## ordered Ge0.5Si0.5S2 [I-4, no. 82]
r²SCAN results
density ρ: 2.731 g/cc
mean distance to the closest neighbouring atom: 2.148 Å
cell length a: 5.610 Å
c-axis lattice parameter: 8.845 Å
average bond length from S to its 2 closest atoms: 2.182 Å

## ZrZn3 [P6_3/mmc, no. 194]
GGA-PBEsol results
density ρ: 7.595 g/cc
mean distance to the closest neighbouring atom: 2.695 Å
cell length a: 5.814 Å
c-axis lattice parameter: 4.293 Å
average bond length from Zr to its 12 closest atoms: 2.848 Å
average bond length from Zn to its 12 closest atoms: 2.806 Å